CdHg2S3 (space group Cmc21), (100) surface, 6.2 Å film / DFT-PBEsol / surface energy: 0.23 J/m²
Pd5Zn (space group P-62m), (10-10) slab, film 4.1 angstroms in thickness / PET-MAD-S 1.6 (machine-learned potential) / surface energy: 1.80 J/m²
MgIrAgIn (space group F-43m), (110) slab, film 4.6 angstroms in thickness / r2SCAN+SOC (remark: doubtful: it includes the strain energy of another functional's geometry) / surface energy: 1.03 J/m²
Au3SnSb2 (space group I4/mmm), (100) slab, film 6.0 angstroms in thickness / PET-MAD-S 1.6 (machine-learned potential) / surface energy: 0.53 J/m²
Ra2TlTaO6 (space group Fm-3m), (110) slab, film 6.0 angstroms in thickness / HSE12s (remark: doubtful: it includes the strain energy of another functional's geometry) / surface energy: 1.09 J/m²
GdCrO4 (space group I41/amd), (110) surface, 5.1 Å film / DFT-r2SCAN (remark: doubtful: it includes the strain energy of another functional's geometry) / surface energy: 0.77 J/m²
FeAl5 (space group Pmma), (001) slab, film 6.9 angstroms in thickness / DFT-r2SCAN / surface energy: 1.32 J/m²
HfWS4 (space group P21), (100) surface, 16.9 Å film / DFT-r2SCAN (remark: doubtful: it includes the strain energy of another functional's geometry) / surface energy: 0.60 J/m²
TiCo2P2 (space group P-3m1), (11-20) slab, film 3.6 angstroms in thickness / DFT-r2SCAN / surface energy: 1.75 J/m²
Ag5Cu4 (space group P31m), (10-10) slab, film 4.1 angstroms in thickness / r2SCAN+D3(BJ) / surface energy: 1.57 J/m²
HfSnS3Se (space group Imm2), (110) slab, film 10.4 angstroms in thickness / r2SCAN+SOC (remark: doubtful: it includes the strain energy of another functional's geometry) / surface energy: 0.40 J/m²
NbWB (space group Cmcm), (100) surface, 6.5 Å film / DFT-r2SCAN / surface energy: 4.07 J/m²
CoSb2O6 (space group P-31m), (10-11) slab, film 9.4 angstroms in thickness / DFT-PBEsol (remark: not the ground state) / surface energy: 0.89 J/m²
CaMgLaAg (space group P4mm), (110) slab, film 8.0 angstroms in thickness / DFT-HSE06 (remark: doubtful: it includes the strain energy of another functional's geometry) / surface energy: 0.73 J/m²
RbBS2 (space group R-3c), (10-11) slab, film 11.2 angstroms in thickness / DFT-HSE06 / surface energy: 0.14 J/m²
Ag4Al3 (space group Cm), (010) slab, film 7.4 angstroms in thickness / HISS (remark: doubtful: it includes the strain energy of another functional's geometry) / surface energy: 0.95 J/m²
MgAu4Zn2Al (space group R-3m), (10-10) surface, 6.5 Å film / DFT-PBEsol / surface energy: 1.10 J/m²
Au2AgZn4 (space group R-3m), (0001) slab, film 6.9 angstroms in thickness / MACE-MPA-0 (machine-learned potential) / surface energy: 0.74 J/m²
Au4InSn2 (space group Pbam), (010) slab, film 15.6 angstroms in thickness / MS-PBEl (remark: doubtful: it includes the strain energy of another functional's geometry) / surface energy: 0.57 J/m²
LaRhPdGa2 (space group P4/nmm), (100) slab, film 6.5 angstroms in thickness / vdW-DF3-opt2 (remark: doubtful: it includes the strain energy of another functional's geometry) / surface energy: 1.39 J/m²
Mg2HfGa5 (space group I4/mmm), (100) surface, 10.0 Å film / PET-OMAD-S (machine-learned potential) / surface energy: 0.90 J/m²
RhPt2Zn3 (space group P4/mmm), (101) slab, film 11.4 angstroms in thickness / DFT-HSE06 (remark: doubtful: it includes the strain energy of another functional's geometry) / surface energy: 1.97 J/m²
HgZnSe2 (space group Pna2_1), (100) slab, film 7.2 angstroms in thickness / DFT-r2SCAN / surface energy: 0.24 J/m²
Bi2Ti2O7 (space group C2/m), (110) slab, film 5.6 angstroms in thickness / DFT-HSE06 / surface energy: 0.65 J/m²
SrRhGa3 (space group I4mm), (100) slab, film 8.7 angstroms in thickness / DFT-PBEsol / surface energy: 0.99 J/m²
BaZnOS (space group Pca2_1), (110) slab, film 10.2 angstroms in thickness / WC (remark: doubtful: it includes the strain energy of another functional's geometry) / surface energy: 0.58 J/m²
Co3Pd (space group I4/mmm), (100) surface, 3.6 Å film / HISS (remark: doubtful: it includes the strain energy of another functional's geometry) / surface energy: 1.37 J/m²
MgScRhPd (space group F-43m), (110) slab, film 6.7 angstroms in thickness / HISS (remark: doubtful: it includes the strain energy of another functional's geometry) / surface energy: 1.48 J/m²
Ca2AuO2Br (space group R-3m), (11-20) slab, film 5.7 angstroms in thickness / DFT-HSE06 / surface energy: 0.70 J/m²
NbMn4P2 (space group P42/mnm), (001) surface, 9.0 Å film / DFT-HSE06 (remark: doubtful: it includes the strain energy of another functional's geometry) / surface energy: 2.83 J/m²
Fe3Co2Pd (space group P4/mmm), (110) slab, film 5.8 angstroms in thickness / DFT-PBEsol / surface energy: 2.49 J/m²
BaYZn2Ge2 (space group P-3m1), (11-20) slab, film 8.5 angstroms in thickness / rev-vdW-DF2 (remark: doubtful: it includes the strain energy of another functional's geometry) / surface energy: 0.96 J/m²